## tetragonal C<sub>5</sub>H<sub>12</sub>Se<sub>4</sub> (No. 82)
rVV10 results
remark: doubtful
electron effective mass: 0.49 m₀

## rhombohedral lanthanum chromite, (10-10) plane strained biaxially by +3%
mBJ results
remark: doubtful
electron effective mass: 1.18 m₀

## fcc Ar
rVV10 results
electron effective mass: 0.54 m₀
experiment: electron mass 0.5 m_e (solid, from Wannier series of Xe impurity, impurity exciton spectra)

## CdI2-type SiS<sub>2</sub> (No. 164)
LDA results
electron effective mass: 0.35 m₀